{"formula": "clean, distorted cubic TaN(100) surface", "case": "C atom (bonded to 2 H, N and C; one of 4 alike) of intact adsorbed Hf(NEtMe)4, coverage 0.65 per nm²", "xc": "r2SCAN+rVV10", "remark": "the thin slab distorts; the surface is metastable, as it has a lower form", "C-H bond distance [Å]": 1.10, "C-N bond distance [Å]": 1.49, "internuclear distance of the carbon-carbon bond [Å]": 1.52, "z − z(top heavy atom of the adsorbate-free surface) [Å]": 2.6}
{"formula": "pristine rutile SnO2(110)", "case": "surface Sn atom (bonded to 5 O, and to O of the adsorbate; 1.4 Å below the adsorbate-free surface's top heavy atom; one of 2 alike) beside reacted acetylacetone (enol) (split into C5H7O2 (on Sn) and H (on O)), coverage 0.78 per nm²", "xc": "PBEsol ΔSCF on r2SCAN+rVV10 geometries", "remark": "its lab check passed, but had no case like this; other products may be lower", "tin 3d5/2 core-electron binding energy shift (ΔCEBE) from the same level in the substrate [eV]": 0.19}
{"formula": "wurtzite Al0.67Sc0.33N(0001) capacitor with short-circuited Mo(110) electrodes", "case": "8 cation planes thick, ordered alloy with zigzag chains of the rarer cation, at +2% biaxial strain, bcc Mo strained to fit the film, abrupt single-domain model", "xc": "r2SCAN+rVV10", "remark": "not checked against measurements", "mean bulk cation–anion polar displacement along the out-of-plane direction [Å]": 0.43}
{"formula": "a-SiOₓ, x = 1.5, with a single Ge interstitial", "case": "charge 0, mean over cells", "xc": "DD-PBE0 on r2SCAN geometries", "remark": "not checked against measurements; the glass is a bond-switching model; an electronic state is unsure", "ΔE‡ for 10 Å migration from the lowest-energy site [eV]": 2.59}
{"formula": "Ge(110), with one H on each top Ge atom", "case": "etch step (*Ge)(*GeH)2Ge(OCH3) + HF(g) → (*Ge)(*GeH)GeF(OCH3) + *GeH2 (HF breaking the Ge-Ge chain bond), 1.36 nm² cell", "xc": "r2SCAN+rVV10", "remark": "this method missed its lab check on barriers", "E(TS) − E(adsorbed reactants) [eV]": 2.14, "transition-state energy relative to the separated reactants [eV]": 1.63, "reverse activation energy [eV]": 1.11}
{"formula": "interstitial H in amorphous In-Zn oxide (In:Zn = 1:3)", "case": "Fermi level at the conduction band minimum, against ½H2", "xc": "HSE06 (relaxed in HSE06)", "remark": "a learned potential made the glass; not checked against measurements", "site-to-site variation (standard deviation) of ΔHf for the defect with charge +1 [eV]": 0.22}
{"formula": "unmodified molybdenum (110)", "case": "ordered monolayer of the phosphonic acid C11H26NO3P (R-PO(OH)2 → RPO3H* + ½ H2, R = 11-aminoundecyl), 4.09 molecules per nm², 2 per cell", "xc": "rev-vdW-DF2", "remark": "this kind of calculation missed its lab check", "molecular layer thickness, taken as the vertical distance from the uncoated surface's top atom to the layer's top atom, H not counted [Å]": 14.3}
{"formula": "CuCl(110)", "case": "reaction Cu* + Cl* + H2(g) → CuH* + HCl(g) at a top Cu atom (originally bonded to 3 Cl), 1.60 nm² cell", "xc": "RPBE//r2SCAN+rVV10", "remark": "not checked against measurements; the whole slab distorted, so it may not be the real surface", "reaction energy for uptake of the ligand [eV]": 0.22}
{"formula": "zinc-blende Si0.5Ge0.5", "case": "nearest-neighbor F(i)–B(Ge) pair, an ordered alloy, charge -1, spin 1/2, about Cs symmetry, nucleus: Si with 4 Ge at 2.39 to 2.40 Å, 5.51 Å from the atom with the most spin", "xc": "PBEsol on HSE06 geometries", "remark": "this charge is never the stable one; probably depends on the cell's size", "Voronoi atomic spin population ρ [electrons]": 0.029}
{"formula": "O substituting for N at the Σ3 (112)[1-10] symmetric tilt grain boundary in rock-salt TiN", "case": "one solute atom per 0.88 nm²", "xc": "GGA-PBEsol", "remark": "not checked against measurements", "minimum segregation energy over all sites, relative to a substitutional site in bulk TiN (negative if bound) [eV]": -0.69}
{"formula": "the reaction hfac* → CF3C(O)CC(CF3)O* + H* on Al/Cu-terminated η2-CuAl(001) (axes b < c < a)", "case": "hfac: hexafluoroacetylacetonate", "xc": "RPBE//rev-vdW-DF2", "remark": "a much lower path may exist", "activation barrier relative to the adsorbed reactant [eV]": 1.67}
{"formula": "amorphous In-Ga mixed oxide with a molar In-to-Ga ratio of 2:1", "case": "O atom (bonded to 2 In and 1 Ga at 1.87 to 2.10 Å) (the lower in coupling of 2 such), defect-free, quenched sample 6", "xc": "r2SCAN with semicore states", "remark": "such values missed their lab check; a learned potential made the glass", "¹⁷O quadrupolar coupling constant C_Q [MHz]": 4.51}
{"formula": "surface dissociation step CH3O* + * → CH3* + O* on Hf/N-terminated HfN(100)", "xc": "rev-vdW-DF2", "breaking C-O bond distance at the TS [Å]": 1.96, "magnitude of the imaginary vibrational wavenumber at the saddle point, slab kept rigid [cm-1]": 588, "q_Bader(ads) at the TS [e]": -1.06, "ZPE correction to the forward barrier [eV]": -0.12}
{"formula": "H-terminated Si(110) (one H per surface Si atom)", "case": "etch step (*Si)(*SiH)Si(OH)2 + H2O(g) + H2O(g) → (*SiH)Si(OH)3 + *SiH + H2O(g) (H2O breaking the Si-Si back bond, with a second H2O as the proton's relay; once the site has reacted with 1 H2O), 1.25 nm² cell", "xc": "r2SCAN+rVV10", "remark": "the relay never takes the proton; the saddle covers only a later part of the step", "Si-O distance at the transition state (a bond that the reaction forms) [Å]": 1.86, "O-H distance at the transition state (a bond that the reaction forms) [Å]": 1.12, "Si-H distance at the transition state (a bond that the reaction forms) [Å]": 1.50, "O···H distance in the TS, shorter of the two bonds that break [Å]": 1.33, "O-H bond length at the saddle point, longer of two broken bonds [Å]": 2.61, "TS bond distance of the Si–Si bond cleaved in the reaction [Å]": 5.10}
{"formula": "CH/Ni2Al3(10-11) adlayer system with Al termination", "case": "1.21 nm² cell", "xc": "optB88-vdW//rev-vdW-DF2", "remark": "not checked against measurements; lies above a mixture of thinner and denser layers in rev-vdW-DF2", "E_form per adsorbate (mean, 9.1 nm⁻², reference states CH4(g), H2(g)) [eV]": 1.03}
{"formula": "am-In2O3", "case": "In atom (bonded to 4 O; to 5 O without the defect; 2.73 Å from the defect) at interstitial H (charge -1; as a hydroxyl; nearest metals In at 2.6 Å, In at 2.7 Å, In at 2.7 Å, In at 2.8 Å and In at 2.9 Å)", "xc": "HSE06 on r2SCAN geometries", "remark": "such values missed their lab check, which had only other elements; a learned potential made the glass; it may ionize in a larger cell; metals trap two of the electrons, and in HSE06 such forms are almost never as stable as charge +1; includes a lasting rearrangement of the glass", "¹¹⁵In C_Q [MHz]": -229}
{"formula": "amorphous HfF4 (a-HfF4)", "case": "ligand transfer F* + CCl4 → Cl* + CFCl3, which hands Cl to a top Hf atom (originally bonded to 6 F), 1.39 nm² cell", "xc": "HSE06-D3(BJ)//r2SCAN+rVV10", "remark": "r2SCAN+rVV10 missed its lab check on barriers; one site of one small amorphous model; the saddle may be that of another motion", "forward activation barrier starting from the adsorbed reactant [eV]": 0.71, "transition-state energy relative to the separated reactants [eV]": 0.26, "Ea,rev (from the adsorbed products) [eV]": 0.48, "largest cumulative energy rise from any state to a later one on the reaction and desorption pathway [eV]": 0.71}
{"formula": "H out-diffusion at the Mo/Si-terminated tetragonal MoSi2(110) surface", "case": "1.9 H atoms/nm², from its most stable site up to 2.15 Å deep to that on the surface, no tunneling", "xc": "RPBE + harmonic transition-state theory on rescaled rev-vdW-DF2 geometries and vibrations", "remark": "not checked against measurements", "decadic logarithm of the 200 °C rate coefficient in s⁻¹": 11.3, "decadic logarithm of the 300 °C rate coefficient in s⁻¹": 11.7, "decadic logarithm of the 400 °C rate coefficient in s⁻¹": 11.9}
{"formula": "an O vacancy near the interface of SiO2 on the polar faces of 4H-SiC (model 3)", "case": "0.8 Å into the amorphous SiO2 from interface 1, the Si face, (0001), of 4H-SiC against SiO2, at a site bonded to 2 Si", "xc": "HSE", "remark": "one site in one model; this method missed its lab check", "effective correlation energy U_eff at charge state +1 [eV]": -1.73}
{"formula": "H diffusion along the coincidence interface of Ru(0001) with TiN(001)", "case": "matched at 16:11 surface cells, rotated by 4.3°, TiN strained by 3.1% and -0.2%", "xc": "r²SCAN", "remark": "this method missed its lab check; an idealized interface", "sum of migration energy along [2-1-10] and any defect formation energy [eV]": 0.45, "sum of migration energy along [01-10] and any defect formation energy [eV]": 0.45, "activation energy in the easiest direction minus the bulk value [eV]": -0.07, "activation energy in the easiest direction minus the bulk value, plus the segregation energy [eV]": -0.21}
{"formula": "amorphous Ga-Zn mixed oxide with a molar Ga-to-Zn ratio of 1:5", "case": "Zn atom (with a share of the trapped electrons; neighbours O at 1.92 and 2.15 Å; nearest metal Zn at 2.45 Å; 2.73 Å from the defect) at interstitial H (charge -1; as a hydroxyl; nearest metals Ga at 2.4 Å, Zn at 2.6 Å, Zn at 2.7 Å, Zn at 2.8 Å and Zn at 2.8 Å)", "xc": "HSE06 ΔSCF on r2SCAN geometries", "remark": "not checked against measurements; a learned potential made the glass; metals trap two of the electrons, and in HSE06 such forms are almost never as stable as charge +1; includes a lasting rearrangement of the glass; without the cell's charged background, about 0.2 eV higher per unit of positive charge", "EB(Zn 2p) − ⟨EB(Zn 2p, defect-free film)⟩ [eV]": 0.05}
{"formula": "monoclinic hafnium oxide", "case": "point defect Re(Hf), charge +2, spin 1/2, about C1 symmetry, nucleus: O with 1 Re at 2.00 Å and 3 Hf at 2.20 to 2.33 Å, 2.0 Å from the atom with the most spin", "xc": "r2SCAN on HSE06 geometries", "¹⁷O nuclear quadrupole coupling e²Qq/h [MHz]": -4.29, "Voronoi atomic spin population ρ [electrons]": 0.028}
{"formula": "α-In2Se3-type AlInSe3 QL, atomic order Se-Al-Se-In-Se (bottom first)", "case": "the polar form is the one with its fourfold metal below, in the reversed form with its fourfold metal above, on the polar form's lattice", "xc": "r²SCAN", "remark": "not checked against measurements", "VBM relative to the vacuum level above [eV]": -5.463, "CBM vs. vacuum (top surface) [eV]": -3.714}
{"formula": "amorphous In-Ga-Zn oxide (In:Ga:Zn = 3:2:1)", "case": "O atom (bonded to 1 In, 1 Ga and 1 Zn; to 1 In, 1 Ga and 2 Zn without the defect; 3.68 Å from the defect) at interstitial H (charge +1; as a hydroxyl; nearest metals Ga at 2.5 Å, In at 2.6 Å, Ga at 2.6 Å, In at 2.7 Å and In at 2.8 Å)", "xc": "LAK on r2SCAN geometries", "remark": "such values missed their lab check; a learned potential made the glass", "¹⁷O quadrupolar coupling constant C_Q [MHz]": 4.08}
{"formula": "Si2Cl6 adsorbed on Si-terminated TaSi2(10-12) precovered with 5.2 I per nm²", "case": "1.53 nm² cell", "xc": "RPBE//rev-vdW-DF2", "remark": "the same calculation in rev-vdW-DF2 missed its lab check on clean surfaces", "ΔE_ads (negative for stable adsorption) [eV]": 0.35, "change in adsorption energy relative to the clean surface (positive = weaker binding) [eV]": -0.07}
{"formula": "H3O⁺-mediated hydrolysis of the P–O bond of PH(O)(OCH2CH3)-OCH2CH3 in water", "case": "3 further explicit waters, etchant at 1 mol/L, associative path", "xc": "LC-ωPBE-D3(BJ)/SMD//B3LYP-D4", "remark": "this method missed its lab check; probably too high, as the hydronium must stay beside the bond", "Gibbs free energy of the first transition state (P-O bond formation and 2 H transfers) relative to the separated reactants at 25 °C [kJ mol⁻¹]": 121.1, "Gibbs energy ΔG of the post-reactive complex relative to the reactants at infinite separation (25 °C) [kJ mol⁻¹]": 23.1}
{"formula": "zinc sulfide (ZnS)", "sg": "#216", "case": "substitutional Cl on the S site at the Zn-core 30° Shockley partial, Burgers vector 1/6⟨112⟩, line along ⟨110⟩, glide plane (111), core structure: glide set, unreconstructed, one defect per 15.2 Å of line", "xc": "HSE06 on r2SCAN geometries", "remark": "not checked against measurements; includes the potential of a charged line, which depends on the cell", "+1/-1 charge-state transition energy at the dislocation core, referenced to the bulk valence band edge [eV]": 1.98}
{"formula": "anatase TiO2", "sg": "I41/amd", "case": "Zn on Ti's site, charge -1, spin 1/2, about C2v symmetry", "xc": "PBEsol on HSE06 geometries", "remark": "this charge is never the stable one", "summed spin population Σρ(O) [electrons]": 1.05, "summed spin population Σρ(Ti) [electrons]": -0.06, "summed spin population Σρ(Zn) [electrons]": 0.00}
{"formula": "Ti2AlC", "sg": "#194", "case": "vacancy-mediated migration of lanthanum, on Al's site, paired with a vacancy of Al", "xc": "optB86b-vdW on r2SCAN geometries", "remark": "not checked against measurements; activation energies built on it missed their lab check", "migration energy in the (001) plane [eV]": 0.62, "highest transition-state energy among the impurity hops, referenced to the ground-state impurity–vacancy complex [eV]": 0.13}
{"formula": "the aqueous cleavage of the Si-Si bond of SiHF2-SiH3 (a cluster model of silicon) by NH2O⁻", "case": "3 further explicit waters, etchant at 1 mol/L, associative path", "xc": "ωB97M-V/SMD//B3LYP-D4", "remark": "this method missed its lab check; no saddle was found, so a constrained structure stands in for it", "electronic energy of the Si–O bond-forming first transition state with respect to the separated reactants [kJ mol⁻¹]": -24.9}
{"formula": "substitutional Mo on Si sites at the WSi2(110)/TiN(111) interface (tetragonal WSi2, Ti-terminated TiN)", "case": "substituting on the most open Si site, one solute atom per 0.71 nm², matched at 4:9 surface cells, rotated by 0.2°, TiN strained by 1.2% and 0.4%", "xc": "r²SCAN", "remark": "not checked against measurements; an idealized interface, with no sites tried inside the TiN", "ΔE_seg from a substitutional site in bulk WSi2 (negative = attractive) [eV]": -2.32}
{"formula": "initially clean Al(100) with 3.1 F atoms added per nm²", "case": "recoil ejection of AlF from the surface, kick along the outward normal to the group AlF as a whole with ligands that it shared with its neighbours, which has 7 Al-Al and 1 F-Al bonds to the surface and whose Al lies 3.82 Å below the highest atom, 1.27 nm² cell at 0 K, one trajectory after a recoil of 5.907 eV, the departing fragment being the kicked atoms with any ligands that hung on them, less any that have broken away", "xc": "r2SCAN molecular dynamics", "restoring force on the departing fragment at 155.12 fs [eV/Å]": 0.46, "restoring force on the departing fragment at 194.35 fs [eV/Å]": 1.04, "restoring force on the departing fragment at 249.92 fs [eV/Å]": -0.88, "restoring force on the departing fragment at 312 fs [eV/Å]": -2.09, "restoring force on the departing fragment at 347.32 fs [eV/Å]": 1.62}